{"formula": "Nb4Ti", "sg": "No. 166", "xc": "r2SCAN meta-GGA", "resistivity from phonons at 300 K (in the basal plane) [μΩ cm]": 51.84, "resistivity from phonons at 300 K (along c) [μΩ cm]": 59.01, "electron-phonon coupling constant λ": 1.502, "electrons' mean free path at 300 K [nm]": 1.530}
{"formula": "CsK2Cu3As2", "sg": "R-3m", "xc": "r2SCAN meta-GGA", "computed band gap [eV]": 1.32}
{"formula": "AgPdSrK", "sg": "No. 38", "xc": "LAK", "density of states within about 0.2 eV of the Fermi level [states/eV per atom]": 0.275, "mean Fermi velocity [10⁵ m/s]": 3.652}
{"formula": "Sr2SCl2", "sg": "R-3m", "xc": "vdW-DF-cx", "remark": "without LO-TO splitting", "top optical phonon [cm-1]": 239}
{"formula": "BaCaPI", "sg": "R3m", "xc": "ωB97X", "volume [Å³/atom]": 35.7}
{"formula": "Zn3Ta", "sg": "No. 221", "xc": "DFT (PBEsol)", "electron-phonon coupling constant λ": 0.189, "electrons' mean free path at 300 K [nm]": 14.61}
{"formula": "WNi3", "sg": "I4/mmm", "xc": "GAM", "density of states within about 0.2 eV of the Fermi level [states/eV per atom]": 0.729, "mean Fermi velocity [10⁵ m/s]": 2.814, "shear modulus (Hill average) [GPa]": 111.8, "Young's modulus (Hill average) [GPa]": 288.6, "elastic constant C11 [GPa]": 302.6, "elastic constant C12 [GPa]": 221.2}
{"formula": "OsBaAsO6", "sg": "No. 149", "xc": "DFT (PBEsol)", "remark": "not the ground state", "spin polarisation near the Fermi level [%]": 55.69}
{"formula": "Mg2ZnO3", "sg": "Cmc21", "xc": "r2SCAN+D4", "remark": "doubtful: it includes the strain energy of another functional's geometry", "energy of formation [eV/atom]": -2.55}
{"formula": "Al2Cu2Pd2ZrHf", "sg": "No. 115", "xc": "HSE06 hybrid DFT", "computed band gap [eV]": 0.00}
{"formula": "RhVMo2", "sg": "No. 123", "xc": "r2SCAN meta-GGA", "density [g/cm³]": 9.870, "mean distance to the nearest neighbour [Å]": 2.634, "lattice constant a [Å]": 3.057, "lattice constant c [Å]": 6.225, "mean distance from the Mo site to its 14 nearest neighbours [Å]": 2.841}
{"formula": "MgCs2I3Br", "sg": "No. 71", "xc": "DFT (PBEsol)", "mean electronic relative permittivity": 3.457, "long-wavelength refractive index (mean over directions)": 1.859}
{"formula": "Mg3GeO", "sg": "No. 221", "xc": "HSE06 hybrid DFT", "lowest optical phonon at the zone centre (negative if imaginary) [cm⁻¹]": 159.2}
{"formula": "PtMo3Hf2", "sg": "No. 166", "xc": "rev-vdW-DF2", "energy of formation [eV/atom]": -0.39}
{"formula": "Ni2BaGe2O7", "sg": "No. 139", "xc": "HSE06 hybrid DFT", "remark": "not the ground state", "volume [Å³/atom]": 10.7}
{"formula": "CoKO2", "sg": "No. 129", "case": "(001) plane strained biaxially by +2%, remaining dimensions unchanged", "xc": "PBEsol+DMFT", "remark": "not the ground state", "largest lasting moment of a d shell in the paramagnet [μB]": 3.675, "largest instantaneous moment of a d shell [μB]": 3.711}